Relaxed structures from a DFT study of the reaction Si3H8* + Br* → SiH3SiH2SiH2* + HBr* on Si-terminated tetragonal MoSi2(112) precovered with 6.5 Br per nm²

They can include metastable forms and reference structures, such as a clean host or a free molecule. Learned potentials proposed many of the starting structures, and made any amorphous part.

A slab (Br8Mo24Si60), relaxed in rev-vdW-DF2 with the first 48 atoms held:
92
Lattice="12.8556 0 0 -3.222 9.6417 0 0 0 30" pbc="T T F"
Si 3.178 3.18 6
Si 9.606 3.18 6
Si -0.039 6.394 6
Si 6.389 6.394 6
Si 3.172 9.608 6
Si 9.6 9.608 6
Si 5.609 2.397 6.673
Si 12.036 2.397 6.673
Si 2.392 5.611 6.673
Si 8.82 5.611 6.673
Si -0.825 8.825 6.673
Si 5.603 8.825 6.673
Mo 1.581 1.583 7.321
Mo 8.009 1.583 7.321
Mo 4.793 4.797 7.321
Mo 11.22 4.797 7.321
Mo 1.576 8.011 7.321
Mo 8.004 8.011 7.321
Si 3.982 0.769 7.968
Si 10.41 0.769 7.968
Si 0.765 3.983 7.968
Si 7.193 3.983 7.968
Si 3.977 7.197 7.968
Si 10.404 7.197 7.968
Si 3.196 3.199 8.641
Si 9.624 3.199 8.641
Si -0.02 6.413 8.641
Si 6.407 6.413 8.641
Si 3.191 9.627 8.641
Si 9.619 9.627 8.641
Mo 5.597 2.385 9.289
Mo 12.024 2.385 9.289
Mo 2.38 5.599 9.289
Mo 8.808 5.599 9.289
Mo -0.836 8.813 9.289
Mo 5.591 8.813 9.289
Si 1.57 1.571 9.937
Si 7.997 1.571 9.937
Si 4.781 4.785 9.937
Si 11.209 4.785 9.937
Si 1.564 7.999 9.937
Si 7.992 7.999 9.937
Si 4 0.787 10.609
Si 10.428 0.787 10.609
Si 0.784 4.001 10.609
Si 7.212 4.001 10.609
Si 3.995 7.215 10.609
Si 10.423 7.215 10.609
Mo -0.04 6.416 11.244
Mo 3.195 3.175 11.254
Mo 9.646 3.18 11.267
Mo 6.418 6.421 11.259
Mo 3.178 9.616 11.257
Mo 9.599 9.61 11.267
Si 5.601 8.858 11.822
Si -0.802 2.401 11.872
Si 5.608 2.385 11.862
Si 2.366 5.616 11.875
Si 8.827 5.61 11.871
Si -0.887 8.868 11.867
Si -1.581 4.824 12.624
Si 1.718 7.958 12.597
Si 4.792 4.768 12.723
Si 8.022 7.965 12.707
Si 1.611 1.579 12.767
Si 8.011 1.562 12.774
Mo 7.222 3.98 13.097
Mo 4.04 7.207 13.121
Mo 4.048 0.83 13.219
Mo 10.441 0.806 13.236
Mo 0.82 4.029 13.152
Mo 10.428 7.16 13.279
Si 12.809 0.054 13.828
Si 9.674 3.147 13.812
Si 3.222 3.152 13.824
Si 3.242 9.549 13.847
Si 6.458 6.234 13.853
Si -0.134 8.114 14.003
Si 5.873 8.495 14.232
Si -0.433 2.341 14.507
Si 5.926 2.291 14.453
Si 9.012 5.323 14.495
Si 2.747 5.451 14.462
Si -0.304 5.833 14.528
Br 9.811 8.291 15.703
Br 3.429 0.024 15.766
Br 9.705 0.217 15.98
Br 5.92 2.345 16.72
Br 8.64 5.216 16.736
Br 3.043 5.434 16.71
Br -0.36 2.197 16.769
Br -0.608 5.836 16.774
